Crystal & Case & Theory & Remark & Shortest bond length between an C atom of the adsorbate and an Ti atom of the surface [Å] \\
\hline
3-hexyne adsorbed on TiN(111), with a full layer of O in the places of the next N & coverage 0.68 per nm², intact & rev-vdW-DF2 & an idealized termination; a bond of the surface opens & 2.35 \\